Simulation summary

Within LDA, cubic MgAuIn in F$\bar{4}$3m, no. 216 is found to have a DOS near E$_{F}$ (about ±0.2 eV) of 0.389 states/eV per atom and a mean magnitude of the group velocity on the Fermi surface of 10.86 10⁵ m/s.

Within LDA, the orthorhombic IrAlO$_{4}$ (1 0 0) surface in Cmmm, no. 65 (12.4 Å film) is found to have a DOS near E$_{F}$ (about ±0.2 eV) of 0.528 states/eV per atom.